{"compound": "RhPdBeAl5", "space_group": "P-6m2", "system": "spin-orbit: if heavy", "method": "r2SCAN", "electrical resistivity of a square nanowire 8 nm wide at room temperature (r2SCAN, with any SOC correction) [μΩ-cm]": 41.5}
{"compound": "ZnBe2Te3", "space_group": "Cmc2_1", "method": "r2SCAN", "net spin moment [μB per atom]": 0.00}
{"compound": "Y2Si2O7", "space_group": "Fd-3m", "system": "temperature: 300, mass of: Y, mass: 22.2", "method": "Boltzmann equation in r²SCAN, with Y's mass set to 22.2", "average lattice thermal conductivity at room temperature (BTE, r2SCAN) with the atomic mass of one element changed [W/(m·K)]": 9.03, "lattice thermal conductivity along the most conductive direction at room temperature (BTE, r2SCAN, atomic mass of one element changed) [W/(m·K)]": 9.03, "minimum over directions of the lattice thermal conductivity κ_l at room temperature from r2SCAN Boltzmann transport with mass substitution on one element [W/(m·K)]": 9.03, "κ_L,max/κ_L,min at room temperature (r²SCAN, BTE, mass of one element modified)": 1.00, "mean phonon thermal conductivity of the isotopically pure crystal at room temperature from the Boltzmann transport equation in r2SCAN, with the mass of one element altered [W/(m·K)]": 9.05, "average phonon linewidth-to-frequency ratio at room temperature from the r2SCAN Boltzmann transport equation with the mass of one element modified [%]": 1.96}
{"compound": "Ca2AlGeO6", "space_group": "P2_1/c", "system": "(10-2)-oriented surface", "method": "r²SCAN+rVV10", "specific surface energy [J/m^2]": 1.36}
{"compound": "MgZrN2", "space_group": "R-3m", "method": "HSE06", "net spin moment [μB per atom]": 0.00}
{"compound": "K2BaOs4O12", "space_group": "R-3", "method": "r²SCAN+rVV10", "formation energy from the elements [eV/atom]": -1.55}
{"compound": "TiW", "space_group": "Cmmm", "system": "(110)-oriented surface", "method": "r2SCAN", "workfunction [eV]": 4.28}
{"compound": "CuNi4O5", "space_group": "C2/m", "method": "r²SCAN+U", "B_0 [GPa]": 200}
{"compound": "Li2PdH3", "space_group": "Cmcm", "method": "r2SCAN", "formation energy from the elements [eV/atom]": -0.40}
{"compound": "Be2GeO4", "space_group": "Pnma", "method": "r2SCAN", "B_0 [GPa]": 141}
{"compound": "BeSi4O9", "space_group": "Cccm", "method": "HSE06", "calculated smallest direct band-gap energy E_g,dir [eV]": 6.93, "mass per unit volume [g/cm³]": 2.68, "energy relative to competing phases [meV/atom]": 109}
{"compound": "ordered Cu2Cd0.5Zn0.5SnS4", "space_group": "P-42m", "method": "strained cells' levels (r²SCAN, without spin-orbit coupling)", "electron deformation potential [eV]": 4.9}